Simulation summary

GGA-PBEsol predicts that TiLu$_{2}$Ba [P-6m2] (on the lattice of BaLu2Zr) has a DOS near E$_{F}$ (about ±0.2 eV) of 1.283 states/eV per atom and a mean carrier speed at the Fermi energy of 2.506 10⁵ m/s. HSE06@PBE predicts that ZnCdLi$_{2}$P$_{2}$ [R3m] (-4.5% uniaxial strain along [1-100]) has a calculated minimum direct band gap of 1.514 eV.